Crystal, System, Functional, Remark, "Interfacial Al–W contact density (Al in the film, W in the electrode) [per nm²]", d_min(Al_film–W_electrode) [Å], Average length of interfacial contacts between Al atoms of the film and W atoms of the electrode [Å], "Interfacial N–W contact density (N in the film, W in the electrode) [per nm²]", d_min(N_film–W_electrode) [Å], Average length of interfacial contacts between N atoms of the film and W atoms of the electrode [Å]
(0001)-oriented wurtzite Al0.67Sc0.33N between shorted (110)-oriented molybdenum electrodes, "8 cation planes thick, ordered alloy with zigzag chains of the rarer cation, bcc Mo strained to fit the film, abrupt single-domain model, with W in place of the metal of the electrode's first plane at its top interface, polarized toward the top interface, at the interface that the polarization points toward", r²SCAN+rVV10, not checked against measurements, 19.3, 2.75, 3.02, 1.2, 2.79, 2.79